Calculated properties

Cs3K2AuAs2, (11-20) surface slab, roughly 9 angstroms thick, using the ordered phase's crystallographic axes by DFT (LDA) → electron affinity 2.50 eV